Simulation summary

Within HSE06 hybrid DFT, Cu₂PtF₆ [C2/c] is found to have a calculated energy gap of 0.14 eV.

Within r2SCAN meta-GGA, CaY₂Pd₂ [P4/mbm] is found to have a real permittivity ε′ at 633 nm of -5.1 and an ε2 at 633 nm of 12.

Within r2SCAN+rVV10, RbHBrF [Cm] is found to have a F 2p orbital occupancy per atom of 5.6 and an occupied F 2p band centre relative to the VBM of -4.52 eV.

The 121Sb Mössbauer parameters of TlGeSbO₆ [P3̄1c] was studied in r2SCAN meta-GGA, where its Sb isomer shift δ (vs. InSb) equals 8.05 mm/s, its Sb Mössbauer quadrupole coupling constant e²qQ equals -2.46 mm/s, its Vzz(Sb) equals 5.62 ×10²¹ V/m² and its (Vxx − Vyy)/Vzz at the Sb site equals 0.00.

BaMo₂(PO₄)₃ [R3̄c] was studied in r2SCAN+U, where its O 2p orbital occupancy per atom equals 5.0 and its occupied O 2p band center relative to the Fermi level equals -4.76 eV.

Pd₆PtAl [P4/mmm] was studied in r2SCAN meta-GGA, where its NN Pd–Pd separation equals 2.70 Å, its minimum palladium–aluminum bond distance d_min equals 2.73 Å and its minimum palladium–platinum bond distance d_min equals 2.75 Å.

C₅H₄N₂O₅Pb [P2₁/c] was studied in r2SCAN+rVV10, where its average Bader volume of Pb equals 21.6 Å^3, its average Bader volume of C equals 6.8 Å^3, its average Bader volume of O equals 16.3 Å^3, its average Bader volume of N equals 13.8 Å^3 and its average Bader volume of H equals 2.9 Å^3.

Pt₅Cu₄Zn [P4/mmm] was studied in r2SCAN meta-GGA, where its minimum platinum–copper bond distance d_min equals 2.63 Å and its minimum platinum–zinc bond distance d_min equals 2.65 Å.

Within r2SCAN meta-GGA, Ba₂NiPdIn₄ [Amm2] is found to have an unscreened Drude plasma frequency ħω_p of 3.50 eV, a minimum unscreened plasma energy over polarizations of 3.26 eV, a lowest plasmon energy of 10.44 eV, a localized surface plasmon resonance quality factor −ε1/ε2 at 633 nm of 0.15, a solar absorptance of an opaque sample of 43 % and a daylight transmittance of a 10 nm film of 34 %.

Within r2SCAN meta-GGA, Na₂PSeS₂ [C2/m] is found to have a minimum phosphorus–sulfur bond distance d_min of 2.03 Å, a minimum phosphorus–selenium bond distance d_min of 2.19 Å and a minimum sodium–sulfur bond distance d_min of 2.84 Å.

Within r2SCAN meta-GGA, NbZn [P4/mmm] is found to have a Vzz(Nb) of 6.62 ×10²¹ V/m², a (Vxx − Vyy)/Vzz at the Nb site of 0.00, an absolute value of the nuclear quadrupole coupling constant of niobium of 51.2 MHz, a highest pure quadrupole resonance frequency of niobium of 8.54 MHz, a Vzz(Zn) of -4.81 ×10²¹ V/m² and a (Vxx − Vyy)/Vzz at the Zn site of 0.00.

Within r2SCAN meta-GGA, TbFeSi [P4/nmm] is found to have a volume-specific absorption cross-section σ_abs/V of a small sphere in H₂O (400–700 nm) of 19 μm²/μm³ and a volume-specific absorption cross-section σ_abs/V of a small sphere in H₂O (700–1350 nm) of 6.7 μm²/μm³.